First-principles data

| Compound | System | Method | Remark | F 1s BE (vs. E_vac of the adsorbate-free surface, one-point calibration to experiment) [eV] |
|---|---|---|---|---|
| clean monoclinic HfO₂(1̄11) surface | F atom (bonded to 3 Hf of the surface) of reacted WF6 (split into F5W (on Hf and O) and F (on Hf)), coverage 0.76 per nm² | r2SCAN ΔSCF on r2SCAN+rVV10 geometries | its lab check passed, but had no case like this; other products may be lower | 690.62 |